At the PBEsol level, Cu2 Mg3 Ni1 Y6 (Cmmm) (ε_biax = +0.5% in the (010) plane) shows a V/N of 23 Å^3/atom.
At the PBEsol level, Al1 Au4 Zn2 (I4/mmm) shows a heat of formation of -0.2 eV per atom.
According to r²SCAN, BaCa2Sb2 (P-3m1) has a Debye temperature from elastic constants of 212.0 K.
According to rVV10, O3 W2 (P6_3/mmc) has a density of 11.81 g/cc, an average nearest-neighbor distance ⟨dNN⟩ of 2.130 Å, a unit-cell edge length a of 2.828 Å, a cell length c of 16.88 Å and a mean first-shell distance ⟨R⟩ for the O site of 2.217 Å.
According to r²SCAN, Hf2 Mg1 N1 (Cmcm) has a lowest zone-center optical phonon frequency (negative if imaginary) of 59.98 cm-1.
At the HLE16 level, Mg1 P4 Si2 Zn1 (I-4) (remark: doubtful) shows a conduction-band effective mass of 0.33 m0.
According to rSCAN, Al1 Ga1 In2 Te4 (I-42m) (remark: doubtful: it includes the strain energy of another functional's geometry) has a heat of formation of -0.4 eV per atom.
According to PBEsol, RuRh3Al4 (P4/mmm) has a density of states within about 0.2 eV of the Fermi energy of 0.217 states/eV per atom, a polycrystalline shear modulus in the Voigt-Reuss-Hill approximation of 120.6 GPa, a Young's modulus (Voigt–Reuss–Hill average) of 304.7 GPa, a C11 of 369.1 GPa, a C12 of 137.7 GPa and a C13 of 135.1 GPa.